DFT results

monoclinic SnCdS2 in No. 5 by DFT (PBEsol) → bulk modulus 31 GPa
rhombohedral Al4BAs4Sb in No. 160 by SevenNet-0 (machine-learned potential) → bulk modulus 66 GPa
monoclinic CaNi3ZnAl in No. 10 by hybrid DFT (HSE06) → bulk modulus 104 GPa
tetragonal InB3As2Sb2 in No. 115 by PET-MAD-S 1.6 (machine-learned potential) → bulk modulus 90 GPa
hexagonal ZrNi6Si4 in No. 187 by MACE-MPA-0 (machine-learned potential) → bulk modulus 174 GPa
tetragonal ordered BaS0.25Se0.75 in No. 123 by DFT (PBEsol) → bulk modulus 42 GPa
orthorhombic ordered ZnCl1.5Br0.5 in No. 25 by rVV10 → bulk modulus 22 GPa
LaNiAl4Ge2 in R-3m by hybrid DFT (HSE06) → bulk modulus 90 GPa
cubic ordered PtSi1.25Ge0.75 in No. 215 by DFT (PBEsol) → bulk modulus 154 GPa
La3SbTe2 in Immm by DFT (PBEsol) → bulk modulus 60 GPa
orthorhombic Ge3SeTe2 in No. 71 by PET-OMAD-S (machine-learned potential) → bulk modulus 57 GPa
rhombohedral Ti2IrAl3 in No. 166 by SevenNet-0 (machine-learned potential) → bulk modulus 138 GPa